| compound | symmetry | theory | formation energy [eV per atom] |
|---|---|---|---|
| tetragonal Ti₂Ni₂PdPtAl₂ | P4̄m2, No. 115 | r²SCAN | -0.8 |
| MgPd3Au12 | P4/mmm | r²SCAN | -0.2 |
| monoclinic Rb₄H₂IBr | P2/m, No. 10 | r2SCAN+rVV10 | -1.0 |
| monoclinic RbGa₂I₈ | C2/m, No. 12 | r2SCAN+rVV10 | -0.6 |
| orthorhombic FeUSe₃ | Cmcm, No. 63 | r²SCAN | -1.1 |
| monoclinic CrBrF₆ | P2₁, No. 4 | r2SCAN+rVV10 | -2.0 |
| Tl2LaBiSe4 | P2/m | r2SCAN+rVV10 | -1.1 |
| KBaPSe4 | Pnma | r2SCAN+rVV10 | -1.2 |
| monoclinic Sr₂PtNpO₆ | C2/m, No. 12 | r²SCAN | -2.7 |
| orthorhombic Ba₂BeUS₅ | Cmc2₁, No. 36 | r2SCAN+rVV10 | -2.0 |
| trigonal RbK₂AmV₂O₈ | P3̄m1, No. 164 | r²SCAN | -2.7 |
| cubic As₅Se₈ | F4̄3m, No. 216 | r2SCAN+rVV10 | 0.0 |
| tetragonal Hf₂MoGa | P4/mmm, No. 123 | r²SCAN | -0.3 |
| monoclinic Tl₂MnHf₂S₆ | C2/m, No. 12 | r²SCAN | -1.3 |
| rhombohedral Rb₃Pu₃NbS₈ | R3̄m, No. 166 | r2SCAN+rVV10 | -1.8 |
| monoclinic KAgHgCl₄ | P2₁/m, No. 11 | r2SCAN+rVV10 | -1.2 |
| mu-Nb₆Co₇ | - | r²SCAN | -0.1 |
| hexagonal Ac₃WO₆Cl₃ | P6₃/m, No. 176 | r²SCAN | -3.3 |
| orthorhombic Zr₃RuB₇ | Cmcm, No. 63 | r²SCAN | -0.9 |
| tetragonal Ni₆InTe₂ | I4mm, No. 107 | r²SCAN | -0.1 |
| tetragonal Ca₂YbCu₂O₄Br₂ | I4/mmm, No. 139 | r2SCAN+U+rVV10 | -2.2 |
| orthorhombic TbVB₄ | Pbam, No. 55 | r²SCAN | -0.8 |
| hexagonal Mn₄GaC₂As | P6̄m2, No. 187 | r²SCAN | -0.1 |
| orthorhombic In₂VBr₅ | Fmm2, No. 42 | r2SCAN+U+rVV10 | -0.8 |